Calculated properties

DFT (PBEsol) predicts that the (110) surface of La2NSeF in C2/m (7.6 Å film) (remark: doubtful: the cells may differ in a second way, such as a distortion that only some of them made, so their differences needn't come from the stated change) has a γ_surf of 1.1 J/m^2.
DFT (PBEsol) gives a (110)-oriented surface of Cu2Pd3W in P4/mmm, tetragonal (5.9 Å film) a γ_surf of 2.2 J/m^2.
PET-OMAD-S+D3(BJ) (machine-learned potential) predicts that a (010)-oriented surface of Cd2Mg2STe3 in Cm, monoclinic (11.1 Å film) has a γ_surf of 0.5 J/m^2.
DFT (LDA) predicts that a (100)-oriented surface of PtRuHfSi2 in I-4m2, tetragonal (5.9 Å film) (remark: doubtful: it includes the strain energy of another functional's geometry) has a γ_surf of 2.4 J/m^2.
DFT (PBEsol) predicts that a (100)-oriented surface of Pd6Pt2V in Fmmm, orthorhombic (7.7 Å film) has a γ_surf of 2.2 J/m^2.
N12 gives a (11-20)-oriented surface of BiSF in P6_3mc, hexagonal (4.0 Å film) (remark: doubtful: it includes the strain energy of another functional's geometry) a γ_surf of 0.2 J/m^2.
DFT (r2SCAN) predicts that a (10-10)-oriented surface of AgLaCs2I6 in P-3m1, trigonal (21.7 Å film) (remark: doubtful: it includes the strain energy of another functional's geometry) has a γ_surf of 0.1 J/m^2.
DFT (PBEsol) predicts that a (010)-oriented surface of Al2Zn9Mg3 in Immm, orthorhombic (9.5 Å film) has a γ_surf of 1.1 J/m^2.
PET-MAD-S 1.6 (machine-learned potential) gives a (010)-oriented surface of Sn4AuSb3 in Pmn2_1, orthorhombic (8.0 Å film) a γ_surf of 0.4 J/m^2.
r2SCAN+SOC gives a (010)-oriented surface of PdRbCsSe2 in Imm2, orthorhombic (15.2 Å film) (remark: doubtful: it includes the strain energy of another functional's geometry) a γ_surf of 0.4 J/m^2.
TPSS predicts that a (100)-oriented surface of MgCaSrAsSb in Cmc2_1, orthorhombic (9.0 Å film) (remark: doubtful: it includes the strain energy of another functional's geometry) has a γ_surf of 0.8 J/m^2.
DFT (r2SCAN) gives the (110) surface of Rh2ZnGe in P4/mmm (8.5 Å film) a γ_surf of 1.2 J/m^2.
SOGGA predicts that a (100)-oriented surface of Sn2Pd3Au2 in C2/m, monoclinic (9.0 Å film) (remark: doubtful: it includes the strain energy of another functional's geometry) has a γ_surf of 1.5 J/m^2.
DFT (r2SCAN) gives the (010) surface of PtNi2Ag3O6 in C2/m (13.5 Å film) a γ_surf of 1.0 J/m^2.
PET-OMat-S (machine-learned potential) gives a (11-20)-oriented surface of CaSrSi4 in P-3m1, trigonal (5.9 Å film) a γ_surf of 0.7 J/m^2.
PET-OMat-S (machine-learned potential) gives a (001)-oriented surface of Ir4LaGe6 in I-42m, tetragonal (4.5 Å film) a γ_surf of 1.1 J/m^2.
DFT (r2SCAN) predicts that a (010)-oriented surface of In2HgCu2S5 in Cm, monoclinic (3.9 Å film) has a γ_surf of 0.4 J/m^2.
DFT (PBEsol) predicts that the (110) surface of Ba2IrO6 in Fm-3m (8.6 Å film) has a γ_surf of 0.4 J/m^2.
DFT (r2SCAN) gives the (100) surface of Sr8Ag in I4/mmm (6.8 Å film) a γ_surf of 0.3 J/m^2.
DFT (PBEsol) predicts that a (100)-oriented surface of TaInO4 in Cmmm, orthorhombic (13.5 Å film) has a γ_surf of 2.0 J/m^2.
CHGNet 0.3.0 (machine-learned potential) gives a (001)-oriented surface of InPd in P2_13, cubic (7.8 Å film) a γ_surf of 0.3 J/m^2.
PET-OMAD-S (machine-learned potential) predicts that the (010) surface of TiTaPtAl3 in Amm2 (11.6 Å film) has a γ_surf of 1.9 J/m^2.
DFT (PBEsol) predicts that a (010)-oriented surface of SnIn2Pd2RhY3 in Amm2, orthorhombic (19.7 Å film) has a γ_surf of 1.5 J/m^2.
MACE-MPA-0+D3(BJ) (machine-learned potential) predicts that a (0001)-oriented surface of hexagonal LaBr3 (15.6 Å film) has a γ_surf of 0.5 J/m^2.